Crystal & Space group & System & Theory & Remark & Result \\
\hline
Ba₂TiTaO₆ & Fm3̄m, cubic & neutral Ta antisite on the Ti site, 40-atom supercell & rev-vdW-DF2 & doubtful & N(E) within ~0.4 eV of E_F 0.237 states/eV per atom \\
Sc₅SnBi₄ & I4/m, tetragonal & (110)-oriented surface, 13.2 Å thick film & r2SCAN & - & E_vac − E_F 4.49 eV \\